Simulation summary

AlN (0001) slab carrying 0.75 F per top Al, ligand transfer F* + BCl3 → Cl* + BFCl2, which hands Cl to a top Al atom (originally bonded to 3 N and 3 F), 1.33 nm² cell by r²SCAN+rVV10 (remark: the polar slab has an unscreened field) → Cl-Al distance at the transition state (a bond that the reaction forms) 2.16 Å, B-F distance at the transition state (a bond that the reaction forms) 1.38 Å, B-Cl distance at the transition state (a bond that the reaction breaks) 2.84 Å, F-Al distance at the transition state (a bond that the reaction breaks, shorter of two) 1.93 Å, F-Al distance at the transition state (a bond that the reaction breaks, longer of two) 3.51 Å, lower bound on the transition state's imaginary frequency 72 cm-1